At the PET-MAD-S 1.6 (machine-learned potential) level, Tl2ThSnS4 (space group P2/m) shows a Voigt–Reuss–Hill shear modulus of 20.49 GPa, a Hill Young's modulus E_H of 52.56 GPa, a ν_VRH of 0.282, a longitudinal sound velocity v_l (polycrystalline) of 3.209 km s⁻¹, a transverse wave speed c_T in a polycrystalline solid of 1.767 km s⁻¹ and a Debye temperature derived from elastic moduli of 192.9 K. According to MACE-MPA-0 (machine-learned potential), WMnCrAl (space group F-43m) has a Voigt–Reuss–Hill shear modulus of 93.27 GPa, a Hill Young's modulus E_H of 243.5 GPa, an elastic stiffness constant C11 of 313.2 GPa, an elastic stiffness constant C12 of 156.6 GPa, an elastic stiffness constant C44 of 104.8 GPa and a ν_VRH of 0.306. At the SevenNet-0 (machine-learned potential) level, Pt₈La₂CaSr (space group C2/m) (remark: doubtful: it relaxed to a cell whose proportions differ from the given one's by over 8%) shows a Voigt–Reuss–Hill shear modulus of 19.29 GPa, a Hill Young's modulus E_H of 52.95 GPa, an ω_max(Γ) of the simulation cell of 173.0 cm^-1, an E_mix (ref. CaLaPt₄ and SrLaPt₄, both Immm) of 1.039 meV atom⁻¹, a ν_VRH of 0.372 and a longitudinal sound velocity v_l (polycrystalline) of 2.821 km s⁻¹. At the PET-OMAD-S (machine-learned potential) level, trigonal barium disilicide (space group P3̄m1) (at 0.5 GPa) shows a Voigt–Reuss–Hill shear modulus of 34.36 GPa, a Hill Young's modulus E_H of 85.01 GPa, an elastic stiffness constant C11 of 109.1 GPa, an elastic stiffness constant C12 of 37.23 GPa, an elastic stiffness constant C13 of 35.02 GPa and an elastic stiffness constant C33 of 66.66 GPa. According to MACE-MPA-0 (machine-learned potential), Au₄Rb₃Cs₃I₂ (space group C2/m) has a Voigt–Reuss–Hill shear modulus of 4.95 GPa, a Hill Young's modulus E_H of 12.62 GPa, an ω_max(Γ) of the simulation cell of 88.59 cm^-1, an E_mix (ref. Cs₃Au₂I and Rb₃Au₂I, both Immm) of 2.809 meV atom⁻¹, a ν_VRH of 0.274 and a longitudinal sound velocity v_l (polycrystalline) of 1.823 km s⁻¹. According to MACE-MPA-0 (machine-learned potential), Y₄ScInSb₆ (space group Cm) has a Voigt–Reuss–Hill shear modulus of 11.94 GPa, a Hill Young's modulus E_H of 32.91 GPa, a ν_VRH of 0.379, a longitudinal sound velocity v_l (polycrystalline) of 3.558 km s⁻¹, a transverse wave speed c_T in a polycrystalline solid of 1.572 km s⁻¹ and a Debye temperature derived from elastic moduli of 160.4 K. According to PET-MAD-S 1.6 (machine-learned potential), ZnCN2 (space group R-3m) has a Voigt–Reuss–Hill shear modulus of 37.21 GPa, a Hill Young's modulus E_H of 101.1 GPa, an elastic stiffness constant C11 of 150.6 GPa, an elastic stiffness constant C12 of 71.15 GPa, an elastic stiffness constant C13 of 84.89 GPa and an elastic stiffness constant C33 of 382.3 GPa. According to DFT (PBEsol), Fe₂CaBa₃O₉ (space group P3̄m1) (remark: not the ground state) has a Voigt–Reuss–Hill shear modulus of 74.08 GPa, a Hill Young's modulus E_H of 185.1 GPa, an elastic stiffness constant C11 of 234.8 GPa, an elastic stiffness constant C12 of 82.93 GPa, an elastic stiffness constant C13 of 72.69 GPa and an elastic stiffness constant C33 of 189.1 GPa. At the SevenNet-l3i5+D3(BJ) (machine-learned potential) level, BaHfAs2O8 (space group C2/m) shows a Voigt–Reuss–Hill shear modulus of 31.56 GPa, a Hill Young's modulus E_H of 78.59 GPa, a ν_VRH of 0.245, a longitudinal sound velocity v_l (polycrystalline) of 4.275 km s⁻¹, a transverse wave speed c_T in a polycrystalline solid of 2.484 km s⁻¹ and a Debye temperature derived from elastic moduli of 325.2 K. According to PET-MAD-S 1.6 (machine-learned potential), In₃BP₄ (space group R3m) has a Voigt–Reuss–Hill shear modulus of 29.83 GPa, a Hill Young's modulus E_H of 79.17 GPa, an elastic stiffness constant C11 of 105.6 GPa, an elastic stiffness constant C12 of 62.64 GPa, an elastic stiffness constant C13 of 45.74 GPa and an elastic stiffness constant C33 of 175.4 GPa. According to SevenNet-0 (machine-learned potential), ZrCdCu₂S₂Se₂ (space group Fmm2) has a Voigt–Reuss–Hill shear modulus of 12.40 GPa, a Hill Young's modulus E_H of 34.61 GPa, a ν_VRH of 0.395, a longitudinal sound velocity v_l (polycrystalline) of 3.826 km s⁻¹, a transverse wave speed c_T in a polycrystalline solid of 1.594 km s⁻¹ and a Debye temperature derived from elastic moduli of 187.4 K. At the PET-OMAD-S (machine-learned potential) level, In5Al2AsSb6 (space group R3m) shows a Voigt–Reuss–Hill shear modulus of 22.74 GPa, a Hill Young's modulus E_H of 58.54 GPa, an elastic stiffness constant C11 of 80.09 GPa, an elastic stiffness constant C12 of 28.96 GPa, an elastic stiffness constant C13 of 27.59 GPa and an elastic stiffness constant C33 of 84.46 GPa.